With GGA-PBEsol, we obtain for Y4HfRh5 (space group P4/mmm) (+1.5% uniaxial strain along [001]) a V/N of 19.0 Å3/atom.
Calculations on Ru2Al3 (space group I4/mmm) with AM05 yield a V/N of 13.4 Å3/atom.
Calculations on Y2Au6Al (space group C2/m) with GGA-PBEsol (remark: doubtful: it relaxed to a cell whose proportions differ from the given one's by over 8%) yield a heat of formation of -0.67 eV per atom.
Calculations on LaMnTiSn2 (space group I-4m2) with MACE-MPA-0 (machine-learned potential) yield a V/N of 23.6 Å3/atom.
With MS1, we obtain for MgYPd (space group P63/mmc) a V/N of 21.7 Å3/atom.
Calculations on C3H3N7O3 (space group P-1) with HSE06+D3(BJ) (remark: doubtful: it includes the strain energy of another functional's geometry) yield a heat of formation of 0.06 eV per atom.
With r²SCAN+D3(BJ), we obtain for C34H20F4O2 (space group P-1) (at 6 GPa) a longest C–neighbour distance in the first coordination sphere of 1.440 Å and a volume change of -18.41 %.
With GGA-PBEsol, we obtain for ordered SnCdSe1.5Te0.5 (space group C2/m) a Hill-averaged shear modulus G_H of 23.88 GPa, an E_Hill of 63.04 GPa, a Voigt-Reuss-Hill Poisson ratio ν_VRH of 0.320, an aggregate compressional wave velocity V_P of 3.656 km s⁻¹, a transverse acoustic velocity v_T in polycrystalline form of 1.882 km s⁻¹ and a Debye temperature from elastic constants of 213.3 K.
Calculations on Y5Mo2O12 (space group C2/m) with r2SCAN meta-GGA yield a min. Mo–1NN distance of 1.917 Å and a longest Mo–neighbour distance in the first coordination sphere of 2.119 Å.
Calculations on TaCo2 (space group Fd-3m) with optPBE-vdW (remark: without LO-TO splitting) yield an ω_max(Γ) of 357 cm⁻¹.
With GGA-PBEsol, we obtain for NaCdF3 (space group R3c) (on the lattice of NaHgF3) a mean nearest-neighbor separation of 2.245 Å and an average Cd-site bond length (6 nearest neighbors) of 2.254 Å.
With vdW-DF-C09, we obtain for Ti6CoS2 (space group P-62m) a DOS within ~0.2 eV of E_F of 0.685 states/eV per atom.
Calculations on FeRu6Sb (space group P4/mmm) with GGA-PBEsol yield a ρ of 11.87 g/cm3, a mean nearest-neighbor separation of 2.607 Å, a cell parameter a of 3.800 Å, a c of 7.592 Å and an average Ru-site bond length (12 nearest neighbors) of 2.688 Å.
With BLYP, we obtain for ordered La3In0.5Ga0.5 (space group P-6m2) (at 1 GPa) a DOS within ~0.2 eV of E_F of 1.244 states/eV per atom.
Calculations on CoPtAg2Al4 (space group P4mm) with RPA@PBEsol (remark: doubtful: it includes the strain energy of another functional's geometry) yield a heat of formation of -0.38 eV per atom.
With HSE06 hybrid DFT, we obtain for Au5ScS4 (space group P-1) a computed band gap of 0.78 eV.